Calculated properties

crystal & case & method & remark & quadrupole coupling C_Q of ¹⁷O [MHz] & field-gradient asymmetry η \\
\hline
a-InGaZnO$_4$ (cooling rate 270 K/ps) & O atom (bonded to 3 In and 1 Zn; 3.68 Å from the defect) at interstitial H (charge -1; as a hydroxyl; nearest metals Ga at 2.2 Å, In at 2.6 Å, In at 2.6 Å, Zn at 2.9 Å and In at 3.4 Å) & r²SCAN & such values missed their lab check; a learned potential made the glass; it may ionize in a larger cell; metals trap two of the electrons, and in HSE06 such forms are almost never as stable as charge +1; the sign means little, as η is near 1 & -2.32 & 0.95 \\